Calculated properties

According to DFT-r2SCAN, the (100) face of molybdenum nitride MoN (space group Pm-3m, #221) (terminated by Mo<sub>2</sub>N over MoN<sub>2</sub>) has an E<sub>vac</sub> − E<sub>F</sub> of 3.62 eV. Experiment gives MoN (phase not stated) a work function of 5.33 eV (capacitor top electrode material).
At the DFT-r2SCAN level, the (001) face of vanadium chromium germanide V<sub>2</sub>CrGe (space group P4<sub>2</sub>/mmc, #131) (terminated by V<sub>2</sub>Ge over Cr) shows an E<sub>vac</sub> − E<sub>F</sub> of 4.43 eV.
According to DFT-r2SCAN, a (1 0 1)-oriented surface of ErFe2Si2 (space group I4/mmm) (top layer Er, then Fe) has an E<sub>vac</sub> − E<sub>F</sub> of 2.62 eV.
According to DFT-r2SCAN, the (11-20) face of copper silicide Cu<sub>5</sub>Si (space group P-62m, #189) (terminated by Cu<sub>2</sub>Si over 3 Cu) has an E<sub>vac</sub> − E<sub>F</sub> of 4.80 eV.
At the DFT-r2SCAN level, the (010) face of Y<sub>2</sub>Mg intermetallic (space group Cmcm, #63) (terminated by Mg over Y) shows an E<sub>vac</sub> − E<sub>F</sub> of 3.54 eV.
At the r2SCAN+rVV10 level, the (103) face of barium scandium bismuth sulfide Ba<sub>2</sub>Sc<sub>2</sub>Bi<sub>2</sub>S (space group I4/mmm, #139) (terminated by Ba (out of Ba<sub>2</sub>Sc) over ScS) shows an E<sub>vac</sub> − E<sub>F</sub> of 2.28 eV.
According to DFT-r2SCAN, the (100) face of Th6Mn23-type Zr<sub>6</sub>Fe<sub>23</sub> (terminated by Zr<sub>4</sub>Fe<sub>3</sub> over 4 Fe) has an E<sub>vac</sub> − E<sub>F</sub> of 3.67 eV.
According to DFT-r2SCAN, the (01-11) face of U<sub>2</sub>N<sub>2</sub>Se (space group P-3m1, #164) (terminated by N over U) has an E<sub>vac</sub> − E<sub>F</sub> of 3.65 eV.
According to DFT-r2SCAN, the (11-21) face of LaPt<sub>3</sub>Al<sub>2</sub> intermetallic (space group P6/mmm, #191) (terminated by Pt over LaPt<sub>2</sub>Al<sub>2</sub>) has an E<sub>vac</sub> − E<sub>F</sub> of 4.08 eV.
At the DFT-r2SCAN level, the (001) face of Zr<sub>2</sub>TiZn<sub>3</sub> intermetallic (space group P4/mmm, #123) (terminated by Zr over Zn) shows an E<sub>vac</sub> − E<sub>F</sub> of 4.07 eV.
At the DFT-r2SCAN level, the (001) face of Sc<sub>4</sub>SiS<sub>2</sub> (space group Cmcm, #63) (terminated by a half layer of Sc over S, Sc and ScSi) shows an E<sub>vac</sub> − E<sub>F</sub> of 3.60 eV.
According to DFT-r2SCAN, the (001) face of Sr<sub>2</sub>PtSn<sub>2</sub> intermetallic (space group C2/m, #12) (terminated by SrSn over Sr) has an E<sub>vac</sub> − E<sub>F</sub> of 3.01 eV.
According to DFT-r2SCAN, the (100) surface of SrRh5As2 (space group Immm) (ending in SrRh5As2 over SrRh5As2) has an E<sub>vac</sub> − E<sub>F</sub> of 4.10 eV.
At the DFT-r2SCAN level, the (0001) face of SrHgPb intermetallic (space group P6<sub>3</sub>mc, #186) (terminated by Hg over Pb) shows an E<sub>vac</sub> − E<sub>F</sub> of 4.14 eV.
At the DFT-r2SCAN level, the (100) face of CaNiSiN (space group P4/nmm, #129) (terminated by CaNiSiN over CaNiSiN) shows an E<sub>vac</sub> − E<sub>F</sub> of 3.14 eV.
At the DFT-r2SCAN level, the (110) face of L21 ScCu<sub>2</sub>In (terminated by ScCu<sub>2</sub>In over ScCu<sub>2</sub>In) shows an E<sub>vac</sub> − E<sub>F</sub> of 4.05 eV.
According to DFT-r2SCAN, the (102) face of Cu<sub>3</sub>SbSe<sub>4</sub> (space group I-42m, #121) (terminated by Se over Cu<sub>3</sub>SbSe<sub>2</sub>) has an E<sub>vac</sub> − E<sub>F</sub> of 5.26 eV.
At the DFT-r2SCAN level, the (110) face of scandium vanadium iridium boride Sc<sub>2</sub>VIr<sub>5</sub>B<sub>2</sub> (space group P4/mbm, #127) (terminated by ScIr<sub>2</sub> over B) shows an E<sub>vac</sub> − E<sub>F</sub> of 4.51 eV.
At the DFT-r2SCAN level, the (111) face of half-Heusler YNiBi (terminated by Bi over Ni) shows an E<sub>vac</sub> − E<sub>F</sub> of 4.82 eV.
At the r2SCAN+rVV10 level, the (13-3) face of V<sub>3</sub>(P<sub>2</sub>S<sub>6</sub>)<sub>2</sub> (space group C2, #5) (terminated by 2 P over 2 S) shows an E<sub>vac</sub> − E<sub>F</sub> of 5.87 eV.
At the DFT-r2SCAN level, the (100) face of GdFe<sub>4</sub>Al<sub>8</sub> intermetallic (space group I4/mmm, #139) (terminated by Al over Al and 4 Fe) shows an E<sub>vac</sub> − E<sub>F</sub> of 4.34 eV.
At the DFT-r2SCAN level, the (100) face of Nb<sub>3</sub>SiC (space group Cmcm, #63) (terminated by Nb<sub>3</sub>SiC over Nb<sub>3</sub>SiC) shows an E<sub>vac</sub> − E<sub>F</sub> of 3.64 eV.
According to DFT-r2SCAN, the (001) face of ScTiCu<sub>4</sub> intermetallic (space group P4/mmm, #123) (terminated by Sc over Cu) has an E<sub>vac</sub> − E<sub>F</sub> of 3.64 eV.
According to DFT-r2SCAN, the (001) surface of CuAuAl4 (space group P4/mmm) (ending in half a plane of Au over 2 Al) has an E<sub>vac</sub> − E<sub>F</sub> of 4.35 eV.